Simulation summary

PdPt11Te6 (P1, No. 1) (widely separated impurity pair) was studied in r²SCAN+SOC, where its density of electronic states g(E) within roughly 0.4 eV on either side of the Fermi level equals 0.444 states/eV per atom.